Task: estimate the LAK on r²SCAN geometries result for an O atom (bonded to 2 Ga and 1 Zn; 2.82 Å from the defect) at interstitial H (charge +1; as a hydroxyl; nearest metals Ga at 2.3 Å, Ga at 2.6 Å, In at 2.7 Å, Ga at 2.9 Å and Ga at 3.1 Å) in amorphous InGaZnO4 of low density (4.75 g/cm³) (remark: such values missed their lab check; a learned potential made the glass; includes a lasting rearrangement of the glass).
Answer: quadrupole coupling C_Q of ¹⁷O 5.55 MHz